compound, space group, case, experiment, method, remark, electron effective mass [m0]
TiO₂, "Pnma, no. 62", -, "TiO2 (anatase, I41/amd): electron mass = 1 m_e (smallest effective mass, slightly oxygen-deficient)", GGA-PBE, -, 2.29
Zn₂SeTe, "P3m1, no. 156", -, -, PBEsol+U, -, 0.12
Ga₂SeS, "P6₃mc, no. 186", +1.5% biaxial strain in the (0001) plane, -, PBE+D3(BJ), -, 0.14
Zr₂Se₃S, -, "atomically thin sheet, -1.5% biaxial strain in its plane", -, GFN1-xTB (tight binding), doubtful, 1.06
GeSnSi4N8, P1, +2.4% uniaxial strain along [100], -, GFN1-xTB (tight binding), -, 0.73
MgCdZnO₃, "P3m1, no. 156", -, -, GGA-PBEsol, -, 0.20
Sr₂HfZrO₆, "I4/m, no. 87", "+1.6% biaxial strain in the (001) plane, other dimensions held", -, r²SCAN, -, 0.65
WMoSe₃Te, "P3m1, no. 156", -1% biaxial strain in the (0001) plane, -, PBE+D3(BJ), -, 0.51
HfGeSi₂O₈, "Pmm2, no. 25", -, -, r2SCAN+rVV10, -, 0.43
YScInN₃, "I4mm, no. 107", +2% biaxial strain in the (100) plane, -, r²SCAN, doubtful, 0.34
Cd2SSe, P3m1, +1% biaxial strain in the (0001) plane, -, optB88-vdW, doubtful: the differences between the cells may be largely numerical noise or rounding, 0.07
Al₂PAs, "R3m, no. 160", -, -, r²SCAN, -, 0.33
Al₂AsSb, "P3m1, no. 156", -, -, GGA-PBEsol, doubtful: the gap is so narrow that the bands may be inverted, 0.10
BAl₂P₂As, "Imm2, no. 44", -, -, r²SCAN, doubtful, 0.33
Ge4SSe2Te, Pm, -, -, DFT-LDA, -, 0.34
2H-WSe₂, -, "+1.5% biaxial strain in the (0001) plane, other dimensions held", -, DFT-LDA, -, 0.50
lonsdaleite (C), P63/mmc, -, "C (diamond, Fd-3m): electron mass = 0.386 m_e (single crystal, conductivity, time-resolved cyclotron resonance)", GGA-PBE, -, 0.38
PbSnS₂, -, "atomically thin sheet, +0.75% biaxial strain in its plane", -, GGA-PBEsol, doubtful, 0.21
tetragonal WO₃, "P4/nmm, no. 129", +3% shear strain between [001] and [110], "unstrained WO3 (P21/c): electron mass = 0.9 m_e (298 K, approximate value)", WC, doubtful, 0.24
Li2PbHfSe4, Pmm2, at 3 GPa, -, GLLB-SC, doubtful, 0.49
GeF₂, "P2₁2₁2₁, no. 19", +4.5% uniaxial strain along [001], -, GGA-PBE, -, 1.13
cubic CsGeCl3, Pm-3m, -, -, GGA-PBEsol, -, 0.13
CsNaNiF₆, "F-43m, no. 216", -, -, GGA-PBE, -, 3.92
HfTi₃O₈, "Cm, no. 8", -3.6% biaxial strain in the (001) plane, -, GFN1-xTB (tight binding), doubtful, 2.31
BiScAl₂O₆, "I-42m, no. 121", -, -, DFT-LDA, -, 0.29
Cs₄InNbBr₁₂, "R-3m, no. 166", -0.8% uniaxial strain along [11-20], -, GGA-PBEsol, doubtful, 2.44
alpha-Si₃N₄, -, -, "Si3N4 (amorphous): electron mass = 0.5 m_e (film, approximate value)", r²SCAN, -, 0.68
LiAgTaNbO6, R3, -, -, GGA-PBEsol, doubtful, 1.29
SnGe₃Se₃Te, "Pm, no. 6", +3.6% shear strain between [100] and [010], -, rev-vdW-DF2, doubtful: the gap is so narrow that the bands may be inverted, 0.27
MgZn3Se4, Cm, -, -, vdW-DF2, -, 0.09
VReS₄, -, atomically thin sheet, -, GGA-PBE, -, 0.52
SrCaZr2O6, Cmmm, on the lattice of BaCaZr2O6, -, r2SCAN+rVV10, -, 0.56